Calculated properties

We ran LDA on monoclinic SbSc5Se5 [C2/m, No. 12] (remark: doubtful: it includes the strain energy of another functional's geometry) and found that its E_f is -1.60 eV/atom.